B2GP-PLYP-D3(BJ)//ωB97X-D3(BJ) predicts that gaseous TiCl2(NMe2)2 (name: dichlorobis(dimethylamido)titanium) (remark: not checked against measurements) has a vertical IP of 8.61 eV, a VEA of 0.46 eV, an adiabatic electron affinity (EA_a) of 1.17 eV and a negative-ion vertical detachment energy of 1.54 eV. r2SCAN-D4//ωB97X-D3(BJ) predicts that gaseous BH2(vinyl) (name: vinylborane) (remark: not checked against measurements) has a vertical IP of 10.88 eV, an adiabatic IP of 9.65 eV, a VEA of 0.37 eV, an adiabatic electron affinity (EA_a) of 0.60 eV and a negative-ion vertical detachment energy of 0.61 eV.